formula, system, method, remark, result
Ga–As bond oxidation in GaCl2(H2O)-AsH2 (GaAs cluster model) by aqueous Br2, "microsolvated by 3 additional H2O, c(etchant) = 1 mol/L, oxidation in multiple steps", LC-ωPBE-D3(BJ)/SMD//B3LYP-D4, "this method missed its lab check; the metal has fewer neighbors than in many solids, so may react far more easily than its film; the metal may hold too few waters; ωB97M-V's barriers on metals are below measured ones", activation free energy at 25 °C (largest rise from the reactants or any earlier minimum) 118.3 kJ mol⁻¹; common logarithm of the transition-state theory (TST) rate per bond per second in 1 molar etchant at 25 °C -7.9
gas-phase reaction NiCl2(tmeda) → NiCl(tmeda) + Cl, tmeda: tetramethylethylenediamine, CCSD(T)//PBE0-D3(BJ), -, BDE at 298 K 342.7 kJ mol⁻¹
"SiO2 (amorphous, dried, strained and exposed Si, free OH: 1.4/nm²)", "C atom (in C9H24N3Zr; bonded to 3 H and N; C-N 1.45 Å) of reacted Zr(NEtMe)4 (split into C9H24N3Zr (on O and Si) and C3H8N (on Si)), coverage 0.69 × 10¹⁴ cm⁻²", r2SCAN ΔSCF on r2SCAN+rVV10 geometries, "not checked against measurements; one small patch, and a learned potential made the glass; the surface is metastable, as it has a lower form; other products may be lower", ΔBE(C 1s) vs. C bonded to 3 H and N in Zr(NEtMe)4(g) -0.65 eV; initial-state part of the C 1s shift (relative to C bonded to 3 H and N in gaseous Zr(NEtMe)4) 0.04 eV; final-state (screening) part of the C 1s shift (relative to C bonded to 3 H and N in gaseous Zr(NEtMe)4) -0.69 eV
[Zn(NH3)3(OH)]+ in water, singlet tetrahedral complex, B3LYP-D4/C-PCM with no outer waters, -, shortest bond length from Zn to ammonia 2.070 Å; longest bond length from Zn to ammonia 2.075 Å; d(Zn–OH) 1.929 Å
free-standing pentagonal PdSe2 ML with Rh on one Pd site, -, hybrid DFT (HSE06), "such sites, shapes and spins missed their lab check", "net spin polarization N_↑ − N_↓ in the 0 charge state 1 Bohr magnetons; shortest Rh–Se bond length, charge state 0 2.45 Å; net Bader charge of Rh in the 0 charge state 0.35 e; net spin polarization N_↑ − N_↓ in the -1 charge state 0.0 Bohr magnetons; shortest Rh–Se bond length, charge state -1 2.39 Å; net Bader charge of Rh in the -1 charge state 0.05 e"
gas-phase dissociation SbMe2(SMe)⁺ → SbMe(SMe)⁺ + CH3, -, ωB97M-V//ωB97X-D3(BJ), not checked against measurements, dissociation energy at 0 K 1.54 eV
TiN(100)-supported Nb_4 cluster (bare support), "adsorption only, no surface reaction", DFT (PBEsol), the same calculation in r2SCAN+rVV10 missed its lab check; a much lower form may have been missed, energy of the heaped or upright form less the flat-lying form 4.16 eV
"2×1-reconstructed Si0.5Ge0.5(100) surface, one Cl per dimer atom, after 6.5 Cl per square nanometre are replaced by F", "removal of one surface atom as SiF4(g), periodic surface cell, 1.23 nm² in area", r2SCAN+rVV10, "not checked against measurements; a rebuilt layer, which a real surface needn't reach; an upper bound; one random arrangement of the alloy", "E_removal (easiest site found, any ligands from the surface) 2.16 eV"
clean (110) surface of tungsten, "bis(acetylacetonato)dicarbonylruthenium adsorbed, 1.48 nm² of surface per supercell", RPBE//r2SCAN+rVV10, not checked against measurements; crowded by its periodic images; the adsorbed molecule has a nearly broken bond, "adsorption energy of the intact molecule, negative when bound -1.39 eV"
"antipolar orthorhombic (Pbca) HfO2 with Zr on 50% of the cation sites, with the dopants filling adjacent cation planes in turn, normal to the polar phase's a axis", "no external stress, supercell composition Hf16Zr16O64", r2SCAN+rVV10, -, "short lattice constant of the pseudocubic cell 5.011 Å; pseudocubic lattice parameter bpc, with apc ≤ bpc ≤ cpc 5.065 Å; maximum pseudocubic lattice parameter 5.240 Å"
gaseous NiBr⁻, "triplet, anion of: nickel monobromide", ωB97X-D3(BJ), a ground state's spin is unsure, E_ZPE 0.012 eV; harmonic frequency ωe 200 cm⁻¹
single Cr adatom on free-standing graphene containing a reconstructed V2(555-777) divacancy, "adsorption minimum, periodically repeated 70-atom sheet", r2SCAN+rVV10, -, E_vac − EF on the atom's side 3.97 eV